DFT results

Formula	Space group	Case	Functional	Remark	low-frequency dielectric constant
RbZnCdBO3Cl2	R3	-	GGA-PBEsol	-	6
Be2CuInTe4	I-42m	lattice fixed to that of Be2CuGaTe4	GGA-PBEsol	doubtful	11